DFT results

HISS gives zirconium on the tantalum site (Zr_Ta) in tetragonal W7Ta (P-4m2, tetragonal) (on 1 of 4 sublattice sites) an average DOS within approximately ±0.4 eV of the Fermi level of 0.425 states/eV per atom.
r2SCAN gives tetragonal FeTi4 (101) (I4/m, tetragonal) (11.0 Å thick film) an average DOS within approximately ±0.2 eV of the Fermi level of 1.020 states/eV per atom.
vdW-DF2 predicts that monoclinic Cu3Ag3RuCo (P2/m, monoclinic) has an average DOS within approximately ±0.4 eV of the Fermi level of 0.675 states/eV per atom, a spin polarization near the Fermi level of -29.56 % and a largest local spin magnetic moment μ_spin of 1.456 μ_B.
r2SCAN predicts that N substituting for B in YRh3B2 (P6/mmm) (1 in 12) has an energy of substitution of 2.34 eV.